Calculated properties

[r2SCAN] Cs2OsO2Cl4 (I4/mmm), (100) surface, 3.6 Å film: IP = 5.98 eV
[LDA] MgAg2SiS4 (100) (I-42m), 11.0 Å film: IP = 6.37 eV
[r2SCAN] Cd4ZnS4Se (R3m), (11-20) surface, 8.2 Å film: IP = 6.21 eV
[HSE06] YScCS (11-20) (P63mc), 3.5 Å film: IP = 4.04 eV
[PBEsol+D3] Cs5AgBr4 (110) (I4/mmm), 10.8 Å film: IP = 3.28 eV
[HSE12] La2FeCoO6 (R-3), (11-20) surface, 8.2 Å film: IP = 6.61 eV
[HSE06] InGa5Te3Se3, sheet (remark: doubtful): IP = 5.75 eV
[PBEsol] cobalt tellurite (100) (Pnma), 12.0 Å film (remark: not the ground state): IP = 5.34 eV
[HSE06] BiAs3Se6 (P21/m), (010) surface, 7.7 Å film: IP = 5.65 eV
[sX-LDA] BeHgZnTe3 (010) (Imm2), 6.4 Å film: IP = 5.48 eV
[LDA] Na2CrO4 (I-42m), (100) surface, 13.8 Å film: IP = 6.96 eV
[LDA] MoInO4 (P21/c), (001) surface, 7.3 Å film: IP = 6.57 eV
[r2SCAN] YIrO4 (P21/c), (001) surface, 3.6 Å film: IP = 5.20 eV
[r2SCAN+rVV10] alpha-quartz silica (0001), 7.3 Å film: IP = 8.77 eV [measured: SiO2 (amorphous): ionisation energy = 9.4 eV]
[HISS] CoAs2O6 (10-11) (P-31m), 6.1 Å film (remark: not the ground state): IP = 9.30 eV
[LDA+U] perovskite InCrO3 (001), 10.3 Å film (remark: not the ground state): IP = 5.61 eV
[TASK] thorium nitride iodide, Br_I in a sheet, 25% Br: IP = 6.22 eV
[PBEsol] Ba2SrS3, (100) slab, about 11 Å thick ({110} on the underlying cubic axes), with Ca for the outermost Ba: IP = 4.29 eV
[r2SCAN] SnGe3Se3Te (010) (Cm), 8.1 Å film: IP = 5.01 eV
[r2SCAN] Cu2HgGeSTe3 (010) (Cm), 4.2 Å film: IP = 5.44 eV
[PBEsol] Sr4BiBr5 (010) (C2/m), 9.2 Å film: IP = 3.82 eV
[r2SCAN] HfTe, (11-20) slab, about 7 Å thick: IP = 3.68 eV
[PBEsol] BeZnSe2 (Pmc21), (010) surface, 13.2 Å film: IP = 5.65 eV
[r2SCAN+rVV10] magnesium tungstate (C2/c), freestanding sheet, 2 layers: IP = 8.72 eV